DFT results

Calculations on ordered Cs₀.₅Rb₀.₅H in P4/mmm (+2.4% biaxial strain in the (110) plane) with PBEsol+D3(BJ) yield an energy relative to the unstrained cell of 3.112 meV/atom and a mean in-plane stress, positive in tension of 0.863 GPa.

Calculations on ordered GeSe₀.₅Te₀.₅ in P2₁/m (+3.38% shear strain between [100] and [010]) with r2SCAN+rVV10 yield an energy relative to the unstrained cell of 4.712 meV/atom and a shear stress of 1.720 GPa.

Calculations on tellurium in P3₁21 (+1.8% shear strain between [11-20] and [1-100]) with WC yield an energy relative to the unstrained cell of 0.714 meV/atom and a shear stress of 0.383 GPa.

Calculations on rock salt cadmium monosulfide (-1.5% biaxial strain in the (110) plane) with GGA-PBEsol yield an energy relative to the unstrained cell of 4.033 meV/atom and a mean in-plane stress, positive in tension of -2.175 GPa.

Calculations on As7 B3 Ga4 in R3m (-2% biaxial strain in the (0001) plane) with r2SCAN meta-GGA yield an energy relative to the unstrained cell of 9.959 meV/atom and a mean in-plane stress, positive in tension of -4.373 GPa.

With PET-OMat-S (machine-learned potential), we obtain for intermetallic Ta₆Al₇ in R3̄m (-2% uniaxial strain along [11-20]) an energy relative to the unstrained cell of 5.078 meV/atom and a uniaxial stress, positive in tension of -5.109 GPa.

With PET-OMat-S (machine-learned potential), we obtain for Cd2 S5 Te1 Zn4 in P3 (-1.5% biaxial strain in the (0001) plane) an energy relative to the unstrained cell of 3.863 meV/atom and a mean in-plane stress, positive in tension of -1.790 GPa.

With PET-OMat-S (machine-learned potential), we obtain for C4 Mo1 Si1 W2 in P3m1 (-3% biaxial strain in the (0001) plane) an energy relative to the unstrained cell of 21.70 meV/atom and a mean in-plane stress, positive in tension of -10.07 GPa.

With GAM, we obtain for HgAl2Po4 in I-4 (+3% biaxial strain in the (001) plane) an energy relative to the unstrained cell of 4.840 meV/atom and a mean in-plane stress, positive in tension of 0.663 GPa.

Calculations on intermetallic Pt₇Cu in Fm3̄m (+1% biaxial strain in the (001) plane) with PET-OMat-S (machine-learned potential) yield an energy relative to the unstrained cell of 1.454 meV/atom and a mean in-plane stress, positive in tension of 1.504 GPa.

With PET-OMAD-S (machine-learned potential), we obtain for Nb3CN2 in Immm (+3% shear strain between [010] and [001]) an energy relative to the unstrained cell of 3.881 meV/atom and a shear stress of 3.791 GPa.

Calculations on BaPbAl₄S₈ (barium lead aluminum sulfide) in P422 (+3% biaxial strain in the (100) plane) with r2SCAN meta-GGA yield an energy relative to the unstrained cell of 11.80 meV/atom and a mean in-plane stress, positive in tension of 2.519 GPa.

With PET-OMAD-S (machine-learned potential), we obtain for intermetallic PtPd₂Tl in P4/mmm (+1.6% biaxial strain in the (001) plane) an energy relative to the unstrained cell of 3.501 meV/atom and a mean in-plane stress, positive in tension of 2.122 GPa.

With PET-OMat-S (machine-learned potential), we obtain for a two-dimensional crystal of ScAlCl₆ (scandium aluminum chloride) (+0.75% biaxial strain in its plane) an energy relative to the unstrained cell of 0.589 meV/atom and a mean in-plane stress, positive in tension of 0.294 N/m.

With PET-MAD-S 1.6 (machine-learned potential), we obtain for Ag2 Ba1 Ge1 S1 Se3 in Cm (-1.5% biaxial strain in the (010) plane) an energy relative to the unstrained cell of 2.452 meV/atom and a mean in-plane stress, positive in tension of -1.024 GPa.

Calculations on wurtz-stannite CZGeSe (+0.8% biaxial strain in the (100) plane) with GGA-PBEsol yield an energy relative to the unstrained cell of 0.960 meV/atom and a mean in-plane stress, positive in tension of 0.958 GPa.